rhombohedral MoTa2N3 (space group #155), +1% strain applied along the [0001] axis by r²SCAN => electronic density of states near the Fermi level (within about 0.2 eV) 0.388 states/eV per atom, elastic strain energy 2.210 meV atom⁻¹, σ (uniaxial, tension positive) 6.765 GPa
Zr3S4Te2 (space group P-3m1), +0.5% biaxial strain in the (0001) plane by r2SCAN-L => electronic density of states near the Fermi level (within about 0.2 eV) 0.205 states/eV per atom
tetragonal Al4IrSrSi2 (space group #123) by HISS+SOC => electronic density of states near the Fermi level (within about 0.2 eV) 0.174 states/eV per atom
VAu (space group P4/nmm), at 16 GPa by HSE => electronic density of states near the Fermi level (within about 0.2 eV) 0.410 states/eV per atom, spin polarisation of the electronic states near the Fermi level 24.19 %, highest spin moment of any atom 0.876 Bohr magnetons